Simulation summary

Within r²SCAN+rVV10, a surface Hf atom (bonded to 7 O, and to F of the adsorbate; 3.7 Å below the adsorbate-free surface's top heavy atom) beside intact adsorbed ClF3 on a-HfO2 (6.7 OH/nm²) (adsorbed at an areal density of 0.84/nm²) (remark: one small patch, and a learned potential made the glass; at best metastable, as a reacted form is lower) is found to have a shortest Hf–O bond of 2.07 Å, a maximum bond distance r_max(Hf–O) of 2.34 Å and a Hf–F(ads) bond length of 2.37 Å.